Simulation summary

Task: estimate the PBEsol result for IrPt$_{12}$Rh$_{2}$ (I4/m) (at 5 GPa).
Answer: theoretical VBM–CBM gap 0.00 eV

Task: estimate the PBEsol+SOC result for Li$_{4}$MnTe$_{4}$ (I$\bar{4}$2m).
Answer: theoretical VBM–CBM gap 0.00 eV

Task: estimate the HSE06 result for MnCo2In3 (P4/mmm).
Answer: theoretical VBM–CBM gap 0.00 eV

Q: What does HSEsol give for Sb2S3 (R-3c)?
A: The theoretical VBM–CBM gap is 1.82 eV.
Experiment gives Sb2S3 (Pnma) a band gap of 1.78 eV (298 K, direct).